rev-vdW-DF2 gives the reaction SiF3I* → SiF3* + I* on Co/Si-terminated CoSi2(110) a length of the breaking Si-I bond in the transition state of 2.59 Å, a ν_imag of the transition state (magnitude, slab frozen) of 76 cm⁻¹, a q_ads(TS), net Bader charge of -0.14 e and a change in forward activation energy on including zero-point energy of -0.02 eV.